We ran DFT-LDA on a (110) superlattice of perovskite SrTiO3 and SrHfO3 (3 and 1 cation planes in turn, stress-free, space group P21, pseudocubic axes a ≤ b, single domain at 0 K and fixed strain) (remark: the same calculation in r2SCAN+rVV10 missed its lab check; the cell is polar, so this may be a frozen ferroelectric's response; omits the quantum motion that keeps real SrTiO3 non-polar) and found that its permittivity between fields of ±1 MV/cm (normal to the layers) is 75.3, its polarization induced by 1 MV/cm (normal to the layers) is 6.58 μC/cm² and its energy density stored at 1 MV/cm (normal to the layers) is 3.27 J/cm³.

We ran GGA-PBEsol on rutile-type TiO2 with 1 In and 1 P substituted on the Ti sublattice per 16-formula-unit cell (minimum-energy arrangement among those tried, cell and ions relaxed to zero stress, Cm, a ≤ b along the undistorted rutile axes, single-domain state, fixed cell, 0 K) (remark: the same calculation in r2SCAN+rVV10 missed its lab check; the cell is polar, so this may be a frozen ferroelectric's response; undoped rutile TiO2 comes out much too soft) and found that its permittivity between fields of ±1 MV/cm (along c) is 169, its polarization induced by 1 MV/cm (along c, in the stiffer sense) is 14.04 μC/cm², its energy density stored at 1 MV/cm (along c, in the stiffer sense) is 6.65 J/cm³, its polarization induced by 1 MV/cm (along c, in the softer sense) is 15.78 μC/cm² and its energy density stored at 1 MV/cm (along c, in the softer sense) is 7.96 J/cm³.

When rock-salt CaO with 8 Ba for Ca in 16 formula units (one quasi-random cell, stress-free, space group P1, pseudocubic axes a ≤ b ≤ c, single domain at 0 K and fixed strain) is calculated with r2SCAN+rVV10 with PBEsol's Born charges and ε∞ (remark: not checked against measurements; the field probably drives it into or near another form), the permittivity between fields of ±1 MV/cm (along b) is 46.2, the polarization induced by 1 MV/cm (along b, in the stiffer sense) is 2.47 μC/cm², the energy density stored at 1 MV/cm (along b, in the stiffer sense) is 1.20 J/cm³, the polarization induced by 1 MV/cm (along b, in the softer sense) is 5.54 μC/cm² and the energy density stored at 1 MV/cm (along b, in the softer sense) is 3.61 J/cm³.

We ran r2SCAN+rVV10 with PBEsol's Born charges and ε∞ on rutile-type TiO2 with 1 Sc and 1 Sb substituted on the Ti sublattice per 16-formula-unit cell (energetically lowest arrangement found, zero-stress geometry, Fmm2, a_rutile ≤ b_rutile, monodomain at 0 K, strain-clamped) (remark: this method missed its lab check; functionals disagree on whether it's polar; the cell is polar, so this may be a frozen ferroelectric's response; its symmetry isn't settled; undoped rutile TiO2 comes out much too soft) and found that its permittivity between fields of ±1 MV/cm (along b) is 214, its polarization induced by 1 MV/cm (along b) is 18.84 μC/cm² and its energy density stored at 1 MV/cm (along b) is 5.30 J/cm³.